| Compound | System | Method | Remark | Result |
|---|---|---|---|---|
| amorphous multicomponent oxide with In, Ga and Zn cations in a mole ratio of 1:3:6 | O atom (bonded to 4 Zn; 3.17 Å from the defect) at an O vacancy holding one H (charge +1; as H on metal; the missing O was bonded to 1 In, 1 Ga and 2 Zn; nearest metals Ga at 1.9 Å, Zn at 2.0 Å, Zn at 2.4 Å, In at 2.8 Å and Zn at 3.6 Å) | LAK on r2SCAN geometries | such values missed their lab check; a learned potential made the glass | ¹⁷O quadrupole coupling C_Q (eQV_zz/h) 1.44 MHz |
| amorphous SiO2 with 4.1 OH groups/nm² | N atom (in C11H24HfN3; bonded to 2 C and Hf; one of 2 alike) of reacted HfCp(NMe2)3 (turned into C11H24HfN3 (with H from the slab, on O)), coverage 0.69 per nm² | r2SCAN ΔSCF on r2SCAN+rVV10 geometries | not checked against measurements; one small patch, and a learned potential made the glass; the surface is metastable, as it has a lower form; other products may be lower | shift in N 1s core-electron binding energy (CEBE) from N coordinated to 2 C and one Hf in an isolated HfCp(NMe2)3 molecule -0.18 eV; initial-state contribution to the N 1s core-level shift relative to N bonded to 2 C and Hf in gas-phase HfCp(NMe2)3 0.45 eV; final-state contribution to the N 1s core-level shift relative to N bonded to 2 C and Hf in gas-phase HfCp(NMe2)3 -0.63 eV |
| step in which adsorbed CH3C(CH)N and adsorbed O react to give adsorbed CH2C(CH)N and adsorbed OH on Mo(111) | - | rev-vdW-DF2 | not checked against measurements | reaction energy at infinite separation of the adsorbed species 0.75 eV |
| aqueous equilibrium [NbO(OH)4(H2O)]⁻ ⇌ [NbO2(OH)3]²⁻ + H2O + H⁺ | - | ωB97M-V/C-PCM//B3LYP-D4 with no outer waters and a literature proton hydration energy | the same calculation in ωB97M-V/SMD missed its lab check | acid dissociation constant (pKa) at 25 °C 19.3 |
| SiH3SiH2SiH2 dissociation into SiH2SiH2 and SiH3 on the Si-terminated (011) surface of PtSi (lattice axes b < a < c) | - | optB88-vdW//rev-vdW-DF2 | the same calculation in rev-vdW-DF2 missed its lab check | transition-state energy relative to the adsorbed reactant 0.61 eV |
| monoclinic P21/c ZrO2 co-doped with Gd (6.25%) and Nb (6.25%) on the cation sublattice | stress-free, one quasi-random Zr28Gd2Nb2O64 cell | GGA-PBEsol | not checked against measurements | shortest pseudocubic lattice parameter 5.138 angstrom; middle pseudocubic lattice parameter 5.223 angstrom; pseudocubic long-axis length 5.304 angstrom |
| a-InGaZnO4 (cooling rate 3 K/ps) | O atom (bonded to 2 In and 1 Zn; 3.86 Å from the defect) at an O vacancy holding one H (charge -1; as H on metal; the missing O was bonded to 2 Ga and 1 Zn; nearest metals Ga at 1.6 Å, Zn at 1.7 Å, Ga at 2.1 Å, Ga at 3.1 Å and Zn at 3.5 Å) | r²SCAN | not checked against measurements; a learned potential made the glass; it may ionize in a larger cell; metals trap two of the electrons, and in HSE06 such forms are almost never as stable as charge +1; without the cell's charged background, about 0.2 eV higher per unit of positive charge; with the core hole its sign may differ | initial-state O 1s core-level binding energy shift relative to the O average in the defect-free film -0.38 eV; ΔEB(O 1s, initial state) with respect to the same site in the defect-free cell -0.02 eV |
| freestanding (100)-oriented tetragonal ZrO2 (P42/nmc) thin film with a thickness of 8 cation layers | indexed on a 3.6 × 3.6 × 5.2 Å cell, with 4 H2O taken up on each face per 37 Å² cell | one-shot HSE06 on r2SCAN+rVV10 orbitals and geometries | the same calculation in r2SCAN+rVV10 missed its lab check | specific surface energy (mean of both faces, relative to the crystal and free H2O at 0 K) -0.36 J/m2 |
| the gas-phase reaction Ru(PhEt)(chd) → Ru(PhEt) + chd | PhEt: ethylbenzene, chd: 1,3-cyclohexadiene | optB88-vdW//PBE0-D3(BJ) | not checked against measurements | ΔH_298K of reaction 359.3 kJ mol⁻¹ |
| RuOF adsorbed on Ru(0001) precovered with 23.6 B per nm² | 1.02 nm² cell | rev-vdW-DF2 | a pose with a barely broken bond is lower; an adsorbed state may be short-lived; the layer has a lower arrangement that the search missed; the search may have missed a lower arrangement of the layer | shortest Ru-B distance (adsorbate Ru, surface B) 1.99 angstrom; shortest Ru-Ru bond length at the adsorbate/surface interface 2.63 angstrom; shortest F-B distance (adsorbate F, surface B) 1.43 angstrom; shortest O-B distance (adsorbate O, surface B) 1.44 angstrom; ruthenium–fluorine bond length in the adsorbate 2.33 angstrom; ruthenium–oxygen bond length in the adsorbate 2.23 angstrom |
| interstitial H in amorphous In-Zn oxide (In:Zn = 2:1) | 168-atom sample no. 1 | HISS | a learned potential made the glass; the activation energy is too high, to judge by measurements | long-range Em from the lowest-energy site in the +1 charge state 1.47 eV |
| amorphous HfO2 with 6.7 OH/nm² | HfI4 adsorbed, 1.19 nm² cell, gas at 10 Pa | transition-state theory on r2SCAN+rVV10 | not checked against measurements; one patch of a glass that a learned potential made | log10 θ_mol,eq (fractional, non-reactive) at 250 °C 0.0 |
| α-Si3N4 | boron interstitial | r2SCAN with HSE06 band edges | a lower state may be missing; the guest may have taken a host atom's site; the host's gap may be too narrow | double donor level (2+/+) above Ev 2.26 eV; double donor level (2+/+) below Ec 3.87 eV; transition level (+/−) above Ev 3.74 eV; transition level (+/−) below Ec 2.39 eV |
| gas-phase reaction NiCp2 + H2 → NiCpH + CpH | - | PBE0-D3(BJ) | - | magnitude of the imaginary frequency at the transition state 990 cm^-1; rTS(H-H, breaking) 1.176 angstrom; interatomic distance between nickel and carbon in the transition state, for the bond that breaks 3.169 angstrom; dTS(C-H), forming bond 1.295 angstrom; dTS(Ni-H), forming bond 1.610 angstrom |
| free pair of neutral vanadium and osmium atoms | lowest electronic state found, relative to the separate atoms | scalar-relativistic MP2 | not checked against measurements | energy relative to the separated atoms at R = 0.8 Å 374.6 eV; energy relative to the separated atoms at R = 0.9 Å 213.1 eV |
| free pair of neutral arsenic and cadmium atoms | lowest electronic state found | scalar-relativistic r2SCAN | - | E(HOMO) at a distance of 1.3 Å -5.70 eV; E(HOMO) at a distance of 1.4 Å -5.53 eV; E(HOMO) at a distance of 1.5 Å -5.38 eV; E(HOMO) at a distance of 1.6 Å -5.24 eV; E(HOMO) at a distance of 1.8 Å -4.97 eV; E(HOMO) at a distance of 2 Å -4.72 eV |